{"formula": "tungsten hemicarbide", "sg": "P-31m", "case": "Y dissolved, chemical potentials bounded by the elemental phases or spontaneous vacancy formation, competing compounds not considered", "xc": "DFT (r2SCAN)", "remark": "this method missed its lab check", "equilibrium activation energy Q for diffusion via W vacancies in the W-rich limit, measured from its lowest-energy site [eV]": 4.26, "Q (V_W mechanism, equilibrium, C-rich, from the most stable site) [eV]": 4.22}